Q: What does DFT (PBEsol) give for orthorhombic SnCs₂GeBrCl₅ (space group #47)?
A: The ρ is 3.749 g/cm^3, the mean distance to the closest neighbouring atom is 2.888 Å, the lattice parameter along the a axis is 5.377 Å, the cell parameter along the b axis is 5.477 Å, the c-axis length is 10.74 Å and the average distance between Br and its 2 nearest neighbours is 2.739 Å.

Task: estimate the DFT (PBE) result for rhombohedral Co₂CdSb₂P₆O₂₄ (space group #148).
Answer: ρ 3.790 g/cm^3, mean distance to the closest neighbouring atom 1.616 Å, lattice parameter along the a axis 8.477 Å, c-axis length 22.04 Å and average distance between Co and its 6 nearest neighbours 2.011 Å